Computed values

Compound; Space group; Method; Remark; Result
La4AsPTe2; No. 25; HSE06 hybrid DFT; -; mean atomic volume 31 Å^3/atom
Fe3GaAl2; No. 123; GGA-PBEsol; doubtful; "DOS near EF (about ±0.2 eV) 1.089 states/eV per atom; spin polarization near the Fermi level -71.20 %; MAE (positive for easy axis) 0.001 meV per atom; magnetocrystalline anisotropy constant K (K > 0 for an easy axis) 0.019 MJ/m³"